According to PBEsol, Cu2MnIn in Fm-3m has an electron phonon coupling lambda (carriers by spin, minority) of 0.38 and a transport electron phonon coupling (carriers by spin, minority) of 0.45. According to r²SCAN, B19 MoPt has an electron phonon coupling lambda of 0.39, a three lowest branches share of lambda of 26 %, a superconducting temperature of 0.33 K, a superconducting temperature anisotropic of 0.47 K, a superconducting temperature by McMillan's formula of 0.37 K and a superconducting temperature by Allen and Dynes formula of 0.37 K. According to PBEsol + spin-orbit coupling, In4Sb3Se in No. 121 has an electron phonon coupling lambda of 0.38, a three lowest branches share of lambda of 36 %, a superconducting temperature of 0.00 K, a superconducting temperature anisotropic of 0.00 K, a Sommerfeld coefficient with phonon enhancement of 6.8 mJ/(K² mol of formula units) and a states of both spins at Fermi level of 0.26 per eV per atom. At the r²SCAN level, CaCu4In in No. 216 shows an electron phonon coupling lambda of 0.35, a three lowest branches share of lambda of 27 %, a superconducting temperature of 0.00 K, a superconducting temperature anisotropic of 0.00 K, a Sommerfeld coefficient with phonon enhancement of 9.3 mJ/(K² mol of formula units) and a states of both spins at Fermi level of 0.49 per eV per atom. According to PBEsol + spin-orbit coupling, NaZr2AsTe2 in No. 166 has an electron phonon coupling lambda of 0.45, a three lowest branches share of lambda of 38 %, a superconducting temperature of 0.51 K, a superconducting temperature anisotropic of 0.61 K, a superconducting temperature by McMillan's formula of 0.59 K and a superconducting temperature by Allen and Dynes formula of 0.60 K. At the r²SCAN level, Zr2GaGe3 in No. 38 shows an electron phonon coupling lambda of 0.27, a three lowest branches share of lambda of 20 %, a superconducting temperature of 0.00 K, a superconducting temperature anisotropic of 0.00 K, a Sommerfeld coefficient with phonon enhancement of 4.6 mJ/(K² mol of formula units) and a states of both spins at Fermi level of 0.26 per eV per atom. At the r²SCAN level, YAg2Si2 in No. 139 shows an electron phonon coupling lambda of 0.20, a three lowest branches share of lambda of 17 %, a superconducting temperature of 0.00 K, a superconducting temperature anisotropic of 0.00 K, a Sommerfeld coefficient with phonon enhancement of 2.7 mJ/(K² mol of formula units) and a states of both spins at Fermi level of 0.19 per eV per atom. At the r²SCAN level, Ti3O2 in No. 167 shows an electron phonon coupling lambda of 0.22, a three lowest branches share of lambda of 32 %, a superconducting temperature of 0.00 K, a superconducting temperature anisotropic of 0.00 K, a Sommerfeld coefficient with phonon enhancement of 3.4 mJ/(K² mol of formula units) and a states of both spins at Fermi level of 0.24 per eV per atom.